Hf2 S2 Se4 V1 (space group #5)
functional: r2SCAN+SOC
density of states within about 0.2 eV of the Fermi level: 0.316 states/eV per atom
largest spin moment on one atom: 1.428 μB
largest orbital moment on one atom, in size: 0.018 μB

In5 Ni1 (space group #123), on the lattice of Mg5Ni
functional: DFT-LDA
density of states within about 0.2 eV of the Fermi level: 0.402 states/eV per atom

As1 Ga2 In2 N3 (space group #25), +2.4% biaxial strain in the (010) plane
functional: MS2
density of states within about 0.2 eV of the Fermi level: 0.106 states/eV per atom

Pt1 Ru2 (space group #187)
functional: DFT-LDA
density of states within about 0.2 eV of the Fermi level: 1.039 states/eV per atom